Computed values

Compound  Space group  System  Theory  Remark  Result
rutile MgF2  -  Ir dopant on a Mg site (IrMg)  DD-RSH-CAM  the carriers may be the host's own; a charge may not be stable; a further charge may be stable  q_max (stable charge states) 3 e
c-BN  -  Gd dopant on a B site (GdB)  r²SCAN with HSE06 band edges  -  q_max (stable charge states) 2 e; lower limit of the stable charge states 0.00 e
wurtzite BeO  -  Pt dopant on a Be site (PtBe)  DD-RSH-CAM  a further charge may be stable; the carriers may be the host's own; a charge may not be stable  q_max (stable charge states) 3 e
ordered Ga0.5Al0.5Sb  #115  H dopant on a Sb site (HSb), ordered alloy  DD-RSH-CAM  a charge may not be stable  q_max (stable charge states) 2 e
ordered AlSb0.5As0.5  #115  interstitial H (H_i), ordered alloy  r²SCAN+rVV10 with HSE06 band edges  a lower state may be missing  q_max (stable charge states) 1 e; lower limit of the stable charge states -1 e
ordered In0.25Al0.75P  #215  Pb dopant on an Al site (PbAl), ordered alloy  hybrid DFT (HSE06)  this method missed its lab check  q_max (stable charge states) 1 e; lower limit of the stable charge states -1 e
ordered AlSb0.75As0.25  #215  O dopant on a Sb site (OSb), ordered alloy  r²SCAN+rVV10 with HSE06 band edges  this method missed its lab check  q_max (stable charge states) 1 e; lower limit of the stable charge states -1 e
normal spinel MgAl2O4  -  Au dopant on a Mg site (AuMg)  hybrid DFT (HSE06)  -  q_max (stable charge states) 2 e; lower limit of the stable charge states -1 e
Dy2O3  Ia-3  Ni on Dy's site, on the 8a site with 6 O neighbours at a mean 2.28 Å  hybrid DFT (HSE06)  a further charge may be stable; this method missed its lab check  q_max (stable charge states) 1 e; lower limit of the stable charge states -2 e
ordered Mg0.125Zn0.875Se  #216  Li dopant on a Zn site (LiZn), atomically ordered alloy, substitution at the 4b Wyckoff site, 4 neighbouring Se atoms, average site–Se distance 2.47 Å  DD-RSH-CAM  a further charge may be stable; this method missed its lab check  q_max (stable charge states) 1 e; lower limit of the stable charge states -1 e
MgZn3Se4  P-43m  Er on Mg's site, an ordered alloy  r²SCAN with HSE06 band edges  this method missed its lab check  q_max (stable charge states) 1 e; lower limit of the stable charge states 0.00 e
ordered ZnSe0.25S0.75  #215  interstitial O (O_i), ordered alloy  hybrid DFT (HSE06)  a lower state may be missing; a charge may not be stable; this method missed its lab check  q_max (stable charge states) 2 e
ordered AlSb0.125As0.875  #216  Ag dopant on an Al site (AgAl), ordered-alloy host, Wyckoff position 16e, coordinated by 4 As atoms (mean bond length 2.48 Å)  DD-RSH-CAM  -  q_max (stable charge states) 0.00 e; lower limit of the stable charge states -2 e
clausthalite (PbSe)  -  Gd dopant on a Pb site (GdPb)  DD-RSH-CAM  a further charge may be stable; this method missed its lab check  q_max (stable charge states) 1 e; lower limit of the stable charge states 0.00 e
B-Nb2O5  C2/c  interstitial Ar  r²SCAN with HSE06 band edges  a lower state may be missing; the carriers may be the host's own  q_max (stable charge states) 4 e; lower limit of the stable charge states 0.00 e
rhombohedral Bi2Te3  R-3m  H on Te's site, on the 6c site with 3 Bi + 2 Te neighbours at a mean 3.36 Å  r²SCAN+rVV10 with HSE06 band edges  a charge may not be stable; this method missed its lab check  q_max (stable charge states) 1 e; lower limit of the stable charge states -3 e